Simulation summary

MACE-MPA-0 (machine-learned potential) run on rock-salt barium monoselenide, +2.4% (001) biaxial strain finished: strain-induced change in total energy = 11.49 meV per atom, mean biaxial stress (tension positive) = 1.929 GPa
optB86b-vdW run on WVSe4 in P-6m2 finished: calculated energy band gap = 0.00 eV
PET-OMat-S (machine-learned potential) run on ZrNb2MoN4 in Cm finished: lowest zone-center optical phonon frequency (negative if imaginary) = 119.9 cm⁻¹
PBE run on HfMoO5 in Pmn21, uniaxial [010] strain of +2.4% finished: maximum first-shell bond length around molybdenum = 1.776 Å, mean transverse normal strain = -0.385 %